Simulation summary

We ran r²SCAN+rVV10 on triclinic C$_{20}$H$_{20}$Cl$_{2}$N$_{2}$O$_{4}$ (space group P$\bar{1}$) and found that its rigidity modulus is 5.1 GPa, its Young's modulus is 13.8 GPa, its Poisson coefficient is 0.34, its volumetric mass density is 1.53 g cm⁻³, its bulk modulus under hydrostatic loading is 14.4 GPa and its universal anisotropy is 3.7.
We ran r2SCAN on monoclinic Mn$_{2}$ZnGa$_{2}$ (space group C2/m) and found that its rigidity modulus is 35.4 GPa, its Young's modulus is 91.1 GPa, its Poisson coefficient is 0.29, its volumetric mass density is 6.70 g cm⁻³, its bulk modulus under hydrostatic loading is 68.6 GPa and its universal anisotropy is 2.6.